compound & space group & case & functional & result \\
\hline
Ti4C3O & Cmmm & - & DFT-PBEsol & DOS within ~0.2 eV of EF 0.317 states/eV per atom \\
tetragonal HfV3 & P4/nmm, No. 129 & - & DFT-PBEsol & DOS within ~0.2 eV of EF 1.512 states/eV per atom \\
MnAgIn2Te4 & I-42m & - & DFT (LDA) & DOS within ~0.2 eV of EF 0.358 states/eV per atom; spin polarisation near the Fermi level -79.81 %; max. atomic spin moment ms 3.719 μB \\
tetragonal Ba2Ga3Al4Ge & P-4m2, No. 115 & under biaxial strain of +3% in the (001) plane & r2SCAN+SOC & DOS within ~0.2 eV of EF 0.249 states/eV per atom; ⟨σ∥⟩ (tension positive) 2.906 GPa \\
cubic Mg2Pd6B & Fm-3m, No. 225 & - & HSE03 & DOS within ~0.2 eV of EF 0.186 states/eV per atom \\
tetragonal ordered CoPdGe0.5Si0.5 & P4mm, No. 99 & - & rev-vdW-DF2+SOC & DOS within ~0.2 eV of EF 1.208 states/eV per atom; max. atomic spin moment ms 0.753 μB; maximum on-site orbital magnetic moment (absolute value) 0.121 μB \\
tetragonal ScNb2Al4 & I4/mmm, No. 139 & - & PBEsol+SOC & DOS within ~0.2 eV of EF 0.477 states/eV per atom \\
cubic Y6Al2O & Fm-3m, No. 225 & - & TM & DOS within ~0.2 eV of EF 0.821 states/eV per atom \\
AlB2-type TaB2 & P6/mmm, No. 191 & - & DFT-r2SCAN & DOS within ~0.2 eV of EF 0.321 states/eV per atom; avg. Fermi velocity vF 9.067 10⁵ m/s \\
orthorhombic Nb4ReMo & Cmmm, No. 65 & under 4.5 GPa & DFT-r2SCAN & DOS within ~0.2 eV of EF 0.550 states/eV per atom \\
HfNi2Si2 & I4/mmm & +1% uniaxial strain along [110], other dimensions held & TPSS & DOS within ~0.2 eV of EF 0.512 states/eV per atom \\
tetragonal CaAg2Sn2 & I4/mmm, No. 139 & - & DFT-HSE06 & DOS within ~0.2 eV of EF 0.300 states/eV per atom \\